Task: estimate the r2SCAN result for Ag2BeGeO4 (I-4) (at 300 K).
Answer: cubic forces at classical thermal displacements percent of harmonic 18, four phonon percent of heat carrying phonons scattering 32 and tunnelling percent of conductivity 16

Task: estimate the r2SCAN+U result for Ga4V2O9 (P-3c1) (600 K).
Answer: frequency below which heat is carried in 100 nm grains (50%) 98 cm-1 and frequency below which heat is carried in 100 nm grains (90%) 259 cm-1